With r2SCAN+D4, we obtain for RbAcS2 [P63/mmc] a hole effective mass (harmonic mean over directions) of 2.378 m₀.